Calculated properties

Compound, Space group, Functional, Remark, Volume [Å³/atom]
Co2Pd2Ni3, No. 160, r²SCAN, -, 12.1
AlGa5P4As2, Cm, SevenNet-0 (machine-learned potential), -, 21.7
TiGeSe4, I41/a, PET-MAD-S 1.6 (machine-learned potential), -, 21.5
Ga2TeSe, No. 156, PET-OMat-S+D3(BJ) (machine-learned potential), -, 27.1
TaAs, Pnma, SevenNet-l3i5 (machine-learned potential), doubtful: it relaxed to a cell whose proportions differ from the given one's by over 8%, 17.7
ScS3, P21/m, rev-vdW-DF2, -, 17.4
Nb2Pt, No. 12, GGA-PBEsol, -, 16.5
W2Mo, Cmcm, PET-OMAD-S (machine-learned potential), -, 15.6
LaZnPO, P4/nmm, HSE06, -, 18.2
Fe2CoNi4, R3m, GGA-PBEsol, -, 10.6
Ca3SnPb2Hg3O6Cl6, No. 8, HSE06, -, 20.9
UBi2O6, No. 164, HSE06, -, 13.7